compound & case & functional & remark & smallest-magnitude principal value of the ¹¹⁵In hyperfine tensor [MHz] & ¹¹⁵In A-tensor principal component (middle in magnitude) [MHz] & largest-magnitude principal value of the ¹¹⁵In hyperfine tensor [MHz] \\
\hline
bixbyite indium oxide & Ru dopant on an In site, charge +1, spin 1, on the In site with 6 O at a mean 2.18 Å, about Ci symmetry, nucleus: In with 6 O at 2.12 to 2.29 Å, 3.34 Å from the atom with the most spin, mean of 2 alike & HSE & the isotropic part lacks core polarization & 67.9 & 68.4 & 77.4 \\